Calculated properties

Calculations on the gas-phase electron-impact dissociative ionization GeH3(OH) + e⁻ → OH⁺ + GeH3 + 2e⁻ with ωB97M-V//ωB97X-D3(BJ) (remark: not checked against measurements) yield a thermochemical threshold energy at 0 K of 17.17 eV.
With LAK on r2SCAN geometries, we obtain for an O atom (bonded to 2 Ga and 1 Zn; to 1 Ga and 2 Zn without the defect; 2.89 Å from the defect) at interstitial H (charge -1; as a hydroxyl; nearest metals Zn at 2.6 Å, Zn at 2.6 Å, Zn at 2.6 Å, Zn at 2.7 Å and Zn at 2.7 Å) in gallium zinc oxide (amorphous, 2 Ga per 1 Zn) (remark: such values missed their lab check; a learned potential made the glass; metals trap two of the electrons, and in HSE06 such forms are almost never as stable as charge +1; includes a lasting rearrangement of the glass) a quadrupole coupling C_Q of ¹⁷O of 4.82 MHz.
With LAK on r2SCAN geometries, we obtain for an In atom (bonded to 4 O; to 5 O without the defect; 2.68 Å from the defect) at an O vacancy (charge 0; the missing O was bonded to 4 In; nearest metals In at 2.1 Å, In at 2.2 Å, In at 2.6 Å, In at 2.7 Å and Zn at 3.3 Å) in indium zinc oxide (amorphous, 5 In per 1 Zn) (remark: such values missed their lab check, which had only other elements; a learned potential made the glass; the structure isn't a minimum in HSE06) a quadrupole coupling C_Q of ¹¹⁵In of 302 MHz.
With DFT-r2SCAN, we obtain for an O atom (bonded to 2 Ga and 1 Zn; to 1 In and 2 Ga without the defect; 3.81 Å from the defect) at an O vacancy (charge +2; the missing O was bonded to 2 In and 1 Ga; nearest metals Ga at 2.0 Å, In at 2.0 Å, In at 2.9 Å, In at 3.4 Å and Ga at 3.5 Å) in a-In–Ga–Zn–O with cation ratio In:Ga:Zn = 1:2:1 (remark: such values missed their lab check; a learned potential made the glass; includes a lasting rearrangement of the glass) a quadrupole coupling C_Q of ¹⁷O of 3.70 MHz and a field-gradient asymmetry η of 0.69.
With rev-vdW-DF2, we obtain for the dissociation of adsorbed cyclo[C(CH2CH3)(SiH3)CHCHCHCH] into adsorbed EtCp and SiH3 on the Ru/Si-terminated (110) surface of CsCl-type RuSi (remark: this method missed its lab check; it probably has a faster way to split) an activation barrier from the adsorbed reactant of 1.17 eV and an energy of the transition state relative to the gas-phase reactant of -1.32 eV.
Calculations on the elementary step Al(CH3)3F* + * → Al(CH3)2F* + CH3* on Mo(321) with r2SCAN+rVV10//rev-vdW-DF2 (remark: the same calculation in rev-vdW-DF2 missed its lab check; a bond is so stretched that an adsorbate may be little more than its pieces; the barrier may be far too high, as the path may not begin at the reactant's lowest pose; the path may not begin at the reactant's pose) yield an activation barrier from the adsorbed reactant of 0.40 eV.
Calculations on the 180° wall between polar domains on the (21-30) plane of wurtzite ZnO (IDB* structure, kink-kink separation 2.5 cells, kink-mediated wall motion using the existing kinks, ε_biax = -1% (⊥ polar axis)) with DFT-PBEsol (remark: not checked against measurements) yield a wall energy of 194.8 mJ/m², a barrier for the whole wall to move one step of 99.2 mJ/m² and a change in polarization across the wall of 179.2 μC/cm².
With detailed balance with unit sticking on r2SCAN+rVV10//rev-vdW-DF2, we obtain for adsorbed SiI3OCH3 on Si-terminated TaSi2(10-12) (remark: the same calculation in rev-vdW-DF2 missed its lab check on binding energies) a log10 of the desorption rate constant in s⁻¹ (200 °C) of 11.3, a log10 of the desorption rate constant in s⁻¹ (300 °C) of 12.4 and a log10 of the desorption rate constant in s⁻¹ (400 °C) of 13.2.